DFT results

We ran PBEsol on Fe2PtNi in P2/m and found that its ⟨dNN⟩ (Pt site, 12-fold coordination) is 2.585 Å.